First-principles data

According to r2SCAN+rVV10, Ba2Ca2Sb2O (I4/mmm) has a magnetic moment per atom of 0.00 μ_B/atom.

At the r²SCAN level, BaRu2O5Cl2 (C2) shows a magnetic moment per atom of 0.00 μ_B/atom.

At the HSE06 level, LiCu$_{3}$ZrS$_{4}$ (P-43m, cubic) shows a magnetic moment per atom of 0.00 μ_B/atom.

According to r²SCAN, Fe$_{8}$AlGe$_{3}$ (Pmm2, orthorhombic) has a magnetic moment per atom of 1.64 μ_B/atom.